{"compound": "CHC adsorbed on CO-precovered Rh(111) with 4.0 CO per nm²", "system": "1.01 nm² surface supercell", "method": "r2SCAN+rVV10//rev-vdW-DF2", "remark": "the same calculation in rev-vdW-DF2 missed its lab check on clean surfaces; the slab's lower magnetic state isn't used", "formation energy with CH4(g) and H2(g) as reference states [eV]": 2.66, "ΔE_ads relative to the clean surface (positive = weaker adsorption) [eV]": 0.09}
{"compound": "cyclo[C(CCH)CHCH(O)CHCHCH]* → cyclo[C(CC)CHCH(O)CHCHCH]* + H* on Mo(111)", "method": "harmonic transition-state theory on r2SCAN+rVV10//rev-vdW-DF2", "remark": "the same calculation in rev-vdW-DF2 missed its lab check on barriers", "log₁₀ of the forward rate constant kf (s⁻¹) at 200 °C": 11.4, "log₁₀ of the forward rate constant kf (s⁻¹) at 300 °C": 11.8, "log₁₀ of the forward rate constant kf (s⁻¹) at 400 °C": 12.0, "log10 of the reverse reaction rate per site in s⁻¹ at unit coverages and 300 °C": 5.0}
{"compound": "one additional Cl atom incorporated in an amorphous Ti42Si8N50 matrix", "system": "averaged over supercells, no ZPE correction", "method": "RPBE on rescaled r2SCAN geometries", "remark": "not checked against measurements; the glass itself settled at a saddle, which makes this unsure; for H in metallic glasses such barriers are mostly above the measured ones; a learned potential made the glass", "energy barrier to permeation per permeating atom measured from gas-phase Cl2 [eV]": 2.25}
{"compound": "Sb–Ta pair (neutral atoms, isolated)", "system": "collision treated classically, repulsive wall only, lowest state found, as a function of relative translational energy", "method": "scalar-relativistic MP2", "remark": "not checked against measurements", "momentum transfer cross-section σmt at a collision energy of 100 eV [Å²]": 5.62}
{"compound": "orthorhombic CaPdIn2", "space_group": "Cmcm", "system": "r2SCAN cell and atomic positions, with b > c > a", "method": "r2SCAN + SOC + Boltzmann transport with a constant mean free path", "remark": "the same calculation in r2SCAN missed its lab check", "nH(295 K) from the magnitude of the mean Hall coefficient [×10²² cm⁻³]": 9.65, "μH(295 K) per nm of mean free path [cm²/Vs]": 0.402}
{"compound": "amorphous multicomponent oxide with In, Ga and Zn cations in a mole ratio of 4:2:3", "system": "Ga atom (bonded to 4 O; 3.99 Å from the defect) at an O vacancy holding one H (charge +1; as H on metal; the missing O was bonded to 3 In; nearest metals In at 2.0 Å, In at 2.2 Å, In at 2.2 Å, Ga at 3.0 Å and Zn at 3.1 Å)", "method": "r2SCAN meta-GGA", "remark": "such values missed their lab check; a learned potential made the glass", "⁷¹Ga quadrupolar coupling constant C_Q [MHz]": 23.7, "asymmetry parameter of the nuclear quadrupole interaction": 0.30}
{"compound": "hexagonal TiB2 (titanium diboride)", "space_group": "P6/mmm", "system": "W diffusion via vacancies, substituting for Ti, as a complex with a vacant Ti site", "method": "PBEsol on r2SCAN geometries", "remark": "not checked against measurements; may not be converged with the cell's size", "binding energy of the solute–vacancy pair (positive values mean binding) [eV]": 0.57}
{"compound": "HfO2", "space_group": "Pca21", "system": "Si on Hf's site, in its lowest form at each charge", "method": "r2SCAN meta-GGA", "remark": "not checked against measurements", "acceptor ionization energy (-/0) [eV]": 4.10, "pressure dependence of the (0/-1) level above EV, d(ET − EV)/dP [meV/GPa]": 37, "pressure coefficient of the (0/-1) transition level relative to the conduction band, as depth below the CBM [meV/GPa]": -26}